Calculated properties

1. chalcopyrite ZnGeP2 (space group I-42d, #122), under biaxial strain of -3% in the (001) plane: GGA-PBE calculated smallest direct gap 1.261 eV [experiment: unstrained ZnGeP2 (chalcopyrite, I-42d): smallest direct gap 2.37 eV (300 K, A transition, pseudodirect material)]